With a fit to the RPA's screening (on r2SCAN's bands), we obtain for Ca2PI (space group R-3m) a screening wavenumber of 1.20 Å⁻¹.